{"compound": "orthorhombic MgRuSi", "space_group": "Fmmm, #69", "method": "DFT-r2SCAN", "resistivity times mean free path along worst axis [×10⁻¹⁶ Ω m²]": 162}
{"compound": "monoclinic Ba2Pt2Al", "space_group": "C2/c, #15", "method": "DFT-r2SCAN", "resistivity times mean free path along worst axis [×10⁻¹⁶ Ω m²]": 64.8}
{"compound": "tetragonal HfZr2Ge2", "space_group": "P4/mbm, #127", "method": "DFT-r2SCAN", "resistivity times mean free path along worst axis [×10⁻¹⁶ Ω m²]": 18.2}
{"compound": "orthorhombic Y2CoRhGa", "space_group": "Imm2, #44", "method": "DFT-r2SCAN", "resistivity times mean free path along worst axis [×10⁻¹⁶ Ω m²]": 28.2, "spin polarisation of current [%]": 55}
{"compound": "tetragonal Ca2NiPt4Ga3", "space_group": "P-4m2, #115", "method": "DFT-r2SCAN", "resistivity times mean free path along worst axis [×10⁻¹⁶ Ω m²]": 23.8, "spin polarisation of current [%]": 12}
{"compound": "Dy2Rh3Sn5", "space_group": "Cmc21", "method": "DFT-r2SCAN", "resistivity times mean free path along worst axis [×10⁻¹⁶ Ω m²]": 99.0}
{"compound": "tetragonal CoNi2AuN", "space_group": "P4/mmm, #123", "method": "DFT-r2SCAN", "resistivity times mean free path along worst axis [×10⁻¹⁶ Ω m²]": 16.3, "spin polarisation of current [%]": 10}
{"compound": "rhombohedral EuVF6", "space_group": "R-3, #148", "method": "r2SCAN+U", "resistivity times mean free path along worst axis [×10⁻¹⁶ Ω m²]": 139, "spin polarisation of current [%]": 100}